First-principles data

Task: estimate the r²SCAN ΔSCF on r²SCAN+rVV10 geometries result for an S atom (in SH; bonded to H, and to 3 La of the surface) of reacted H2S (split into SH (on La) and H (on O)) on adsorbate-free hexagonal La2O3(0001) (coverage 0.83 per nm²) (remark: not checked against measurements; other products may be lower).
Answer: S 2p3/2 initial-state shift vs. S bound to 2 H in H2S(g) -1.64 eV